First-principles data

Task: estimate the HSE06+D3 result for LuCoC$_2$ [#38].
Answer: spin magnetic moment of Co 0.00 μB

Q: What does B3LYP give for LuCo$_3$B$_2$ [#191]?
A: The spin magnetic moment of Co is 0.88 μB.